Formula & Symmetry & Case & Theory & Result \\
\hline
Fr2HgF2Cl2 & I4/mmm & - & r²SCAN+rVV10+SOC & calculated minimum direct band gap 3.579 eV \\
HfZrCN & P3m1 & neutral Hf vacancy (next to 3 C and 3 N), 32-atom cell & r2SCAN & average nearest-neighbor outward relaxation at the defect site 0.105 angstrom; maximum change in position of a host atom 0.120 angstrom \\